* Zn2PdCaGe(100) slab [Imm2, #44], film thickness 4.1 Å: PBEsol (remark: doubtful) density of states N(E) averaged over approximately E_F ± 0.2 eV 0.591 states/eV per atom
* Al4PAs2Sb [I-42m, #121]: PBEsol K_0 70 GPa
* NiCo4Fe(11-20) slab [P3m1, #156], film thickness 6.1 Å: HSE12 (remark: doubtful: the cells may differ in a second way, such as a distortion that only some of them made, so their differences needn't come from the stated change) density of states N(E) averaged over approximately E_F ± 0.2 eV 0.134 states/eV per atom, spin polarization ratio near the Fermi energy 59.33 %
* GaNiPd [P4/nmm, #129], Ge_Ga center, sublattice concentration 1/8: PBEsol density of states N(E) averaged over approximately E_F ± 0.4 eV 0.625 states/eV per atom
* InK2Cl3 [Immm, #71]: MACE-MPA-0 (machine-learned potential) K_0 17 GPa
* RuIr2Co2 [P-3m1]: SevenNet-l3i5 (machine-learned potential) formation energy per atom 0.07 eV atom⁻¹
* GaCu2Ni3(100) slab [Cmmm, #65], film thickness 3.7 Å: LDA work function Φ 5.00 eV
* AuPdCa2(010) slab [P21/m, #11], film thickness 4.5 Å: SevenNet-0 (machine-learned potential) surface formation energy 0.60 J/m^2
* Zr2HfCo6Si6 [I4/mmm, #139], Bi_Si center (site 1 of 3), Bi doping level: 4.17%: vdW-DF-cx density of states N(E) averaged over approximately E_F ± 0.4 eV 0.614 states/eV per atom
* Au8Co [I4/mmm, #139]: EAM (force field) (remark: not the ground state; without LO-TO splitting) ω_max(Γ) 146 cm⁻¹
* PbSnTe2 [R-3m], (11-20) surface, 6.7 Å film: HSE06 (remark: doubtful: it includes the strain energy of another functional's geometry) surface formation energy 0.44 J/m^2
* Nb2TaSi2(100) slab [P4/mbm, #127], film thickness 13.4 Å: LDA (remark: doubtful: it includes the strain energy of another functional's geometry) surface formation energy 2.82 J/m^2
* Zn5Cd2Te7 [R3m, #160], V_Te^0 center (site 4 of 7), pure-element reservoirs, 42-atom supercell: HSE06 (remark: doubtful: it includes the strain energy of another functional's geometry) E_form 2.46 eV
* Zn7CdSeTe7 [Pm, #6]: PBEsol computed largest spacing between adjacent energy levels near the Fermi level 0.751 eV, computed HOMO-LUMO energy gap ΔE_HL 0.751 eV
* Al5P2Sb3(100) slab [I-4m2, #119], film thickness 4.2 Å: r2SCAN surface formation energy 0.59 J/m^2
* GaPtMg2O6 [R3, #146], Cd_Ga center, sublattice concentration 1/4: rev-vdW-DF2 (remark: doubtful: it includes the strain energy of another functional's geometry) energy of substitution 3.15 eV
* IrLaSb [P31m, #157], V_Sb^0 center, pure-element reservoirs, 27-atom supercell: SevenNet-0 (machine-learned potential) E_form 2.04 eV
* MgTaGe [P4/nmm], (001) surface, 14.0 Å film: HSE12s density of states N(E) averaged over approximately E_F ± 0.2 eV 0.465 states/eV per atom
* In2AgAsS2 [I-4m2, #119], Se_As center, sublattice concentration 1/5: r2SCAN a-axis lattice constant 4.195 Å, c-axis lattice parameter 17.86 Å, average nearest-neighbor distance at the 4-coordinate dopant site 2.727 Å, change in average atomic volume 1.204 %
* CuBa2N2 [I4/mmm, #139], B_i^0 center, pure-element reservoirs, 25-atom supercell: r2SCAN E_form -2.96 eV
* In3Te4 [R-3m, #166], Sb_In center (site 1 of 2), sublattice concentration 1/12: HISS density of states N(E) averaged over approximately E_F ± 0.4 eV 0.235 states/eV per atom
* ScAsS [P4/nmm], (100) surface, 5.5 Å film: SCAN+rVV10 work function Φ 5.03 eV
* BiLi2CsBr6 [R-3, #148], Ti_Bi center, sublattice concentration 1/4: r2SCAN total magnetization of the cell 1 μB, maximum atom-resolved spin moment 0.939 μB
* Ge3Si7C2 [Cm, #8], B_C center (next to 2 Ge and 2 Si), sublattice concentration 1/6: PET-OMat-S (machine-learned potential) energy of substitution -0.55 eV